Compound  System  Method  Remark  Solute-induced increase in specific grain boundary resistance [fΩ m²]  Specific resistance [fΩ m²]  Average probability of electron reflection [%]  Ballistic Landauer conductance per unit area [×10¹⁵ S/m²]
Cl substituting for Al at the Σ5 (210)[001] symmetric tilt grain boundary in CsCl-type RuAl  2.51 solute atoms per nm²  PBEsol + Landauer transport  the same calculation in r2SCAN missed its lab check on pure metals' clean boundaries; may not be converged  0.040  1.74  70.0  0.4027
Si at the Σ11 (332)[1-10] symmetric tilt grain boundary in fcc Cu  substituting for Cu, 3.34 solute atoms per nm²  PBEsol + Landauer transport  the same calculation in r2SCAN missed its lab check on pure metals' clean boundaries; may not be converged  0.079  0.261  22.7  0.8681
Ru substituted for Si at the (101) twin boundary in TiSi2 (C54 structure)  areal solute density 2.49 atoms/nm², lattice parameters ordered a < b < c  r2SCAN + Landauer transport  this method missed its lab check on pure metals' clean boundaries; may not be converged  0.707  1.69  52.1  0.3084
(111)-twinned MnP-type NiSi with Ni replaced by Ru at the twin boundary  solute coverage 0.88 atoms/nm²  PBEsol + Landauer transport  the same calculation in r2SCAN missed its lab check on pure metals' clean boundaries; may not be converged  0.070  1.54  48.9  0.3174
Zn substituting for Sc at the Σ5 (310)[001] symmetric tilt grain boundary in L12 Al3Sc  solute coverage 1.89 atoms/nm²  LAK + Landauer transport  the same calculation in r2SCAN missed its lab check on pure metals' clean boundaries; may not be converged  -0.1  1.71  49.7  0.2904
Sn at the Σ11(332)[1-10] STGB in bcc Mo  taking the place of molybdenum atoms, 1.07 solute atoms per square nanometre  PBEsol + Landauer transport  the same calculation in r2SCAN missed its lab check on pure metals' clean boundaries; may not be converged  -0.004  0.882  52.4  0.5940
P at the Σ3 symmetric tilt GB (coherent twin, plane (112), axis [1-10]) in bcc W  taking the place of tungsten atoms, 8.13 solute atoms per square nanometre  PBEsol + Landauer transport  the same calculation in r2SCAN missed its lab check on pure metals' clean boundaries; the solute changed the boundary's structure; may not be converged  0.849  1.81  62.6  0.3451
Sn at the Σ9 (114)[1-10] symmetric tilt grain boundary in fcc Rh  substituting for Rh, 3.26 solute atoms per nm²  LAK + Landauer transport  the same calculation in r2SCAN missed its lab check on pure metals' clean boundaries; may not be converged  0.168  0.568  57.6  1.014
Ti at the [1-10] Σ19 (331) symmetric tilt GB in fcc Al  taking the place of aluminum atoms, 1.15 solute atoms per square nanometre  r2SCAN + Landauer transport  this method missed its lab check on pure metals' clean boundaries; may not be converged  0.096  0.470  39.2  0.8344
Ta substituting for Ni at the Σ3 (111)[1-10] symmetric tilt grain boundary in CsCl-type NiAl  solute coverage 7.04 atoms/nm²  r2SCAN + Landauer transport  this method missed its lab check on pure metals' clean boundaries; the solute changed the boundary's structure; may not be converged  1.17  1.87  66.9  0.3572
S at the symmetric tilt GB in hcp Ru with boundary plane (11-22) and tilt axis [1-100]  taking the place of ruthenium atoms, 1.06 solute atoms per square nanometre  r2SCAN + Landauer transport  this method missed its lab check on pure metals' clean boundaries; may not be converged  0.090  0.482  44.7  0.9287
Ru solute at the Σ9 (221)[1-10] STGB in fcc Ir  taking the place of iridium atoms, 1.13 solute atoms per square nanometre  LAK + Landauer transport  the same calculation in r2SCAN missed its lab check on pure metals' clean boundaries; may not be converged  0.011  0.685  56.9  0.8298
Zn substituting for Cu at the (112)[1-10] symmetric tilt grain boundary in θ-CuAl2  solute coverage 1.21 atoms/nm²  LAK + Landauer transport  the same calculation in r2SCAN missed its lab check on pure metals' clean boundaries; may include another fault beside the boundary; a lower structure may exist; may not be converged  0.002  0.614  37.4  0.6094
substitutional C on the Si sublattice at the Σ9 (221)[1-10] symmetric tilt boundary in fluorite CoSi2  solute coverage 2.36 atoms/nm²  PBEsol + Landauer transport  the same calculation in r2SCAN missed its lab check on pure metals' clean boundaries; may not be converged  0.53  2.43  66.5  0.2743